DFT results

α-cristobalite SiO2(101) surface with 4.9 single silanol groups/nm², reaction O-Ta(NMe2)4* + H2O2 → O-Ta(NMe2)3(OOH)* + HNMe2 (co-reactant's ligand exchange; following O-H* + Ta(NMe2)5 → O-Ta(NMe2)4* + HNMe2; the grafted Ta is bonded to one O of the surface), 1.63 nm² supercell; r²SCAN+rVV10 (remark: charges from the smooth valence density); AIM charge of the reacting Ta atom in the transition structure: 2.68 e; AIM charge of the reacting N atom in the transition structure: -1.27 e; AIM charge of the reacting O atom in the transition structure: -0.74 e; AIM charge of the reacting H atom in the transition structure: 0.65 e